Computed values

formula & space group & functional & average distance from the Bi site to its 2 nearest neighbors [angstrom] \\
\hline
InBNBi & Cm & PBE+D3(BJ) & 2.481 \\